First-principles data

## a free-standing (111) film of 5 cation layers cut from cubic P-43m HfO2, in-plane lattice relaxed, with areas as cut, bare, held to its symmetry
r2SCAN+rVV10 results
remark: not checked against measurements; keeps its phase only while its symmetry is held
layer-resolved ECoN, cation layer 1 from the higher-E_vac surface: 6.7
layer-resolved ECoN, cation layer 2 from the higher-E_vac surface: 7.4
layer-resolved ECoN, cation layer 3 from the higher-E_vac surface: 7.2
layer-resolved ECoN, cation layer 4 from the higher-E_vac surface: 7.2
layer-resolved ECoN, cation layer 5 from the higher-E_vac surface: 6.7

## unsupported 6-cation-layer Hf0.5Zr0.5O2 (110) slab cleaved from the tetragonal P42/nmc phase, Miller indices referred to a 3.6 × 3.6 × 5.2 Å cell, alternating Hf and Zr planes, 1 NH3 adsorbed per 26 Å² cell on each surface
r2SCAN+rVV10 results
remark: not checked against measurements; it may have no barrier to the lower form; only metastable
effective coordination number in cation layer 1 from the surface, averaged over both faces: 6.2
effective coordination number in cation layer 2 from the surface, averaged over both faces: 6.9
effective coordination number in cation layer 3 from the surface, averaged over both faces: 6.5